According to HSE06, PtHf$_2$H$_2$ (#139) (remark: without LO-TO splitting) has a highest optical phonon frequency at Γ of 1184 cm^-1. According to vdW-DF-cx, LaIr (Cmcm) has a volume of 23.3 Å3/atom. According to r2SCAN+D3(BJ), Sn₂SSeTe₂ (P3m1) (+2% biaxial strain in the (0001) plane) has a lattice parameter along the a axis of 4.018 Å, a c lattice constant of 12.19 Å, a crystallographic density D$_x$ of 5.880 g/cm³, an average nearest-neighbor distance ⟨d$_{NN}$⟩ of 2.798 Å, a shortest S–X distance (X in the first shell) of 2.701 Å and a largest S–ligand distance in the first coordination shell of 2.701 Å. At the MACE-MPA-0 (machine-learned potential) level, Hf3TiCN3 (Pm-3m) shows a min. optical phonon freq. at Γ (imag. as negative) of 132.3 cm^-1. According to r²SCAN, Zn$_3$AuCu$_2$Pd$_6$ (#65) (remark: doubtful) has a ΔH$_{mix}$ relative to Pd$_2$AuZn (P4/mmm) and Pd$_2$CuZn (P4/mmm) of 18.86 meV per atom. At the PBEsol level, GeSn$_3$O$_8$ (#12) shows a Debye temperature from elastic constants of 555.4 K. At the PBEsol level, Sc$_4$LaP$_4$As (#44) shows a polycrystalline longitudinal sound velocity of 6.217 km s⁻¹, a polycrystalline transverse sound velocity of 3.562 km s⁻¹ and a Debye temperature from elastic constants of 432.5 K. At the HSE06 level, AcScTeO6 (P312) (-2% uniaxial strain along [0001]) shows a calculated energy gap of 4.86 eV.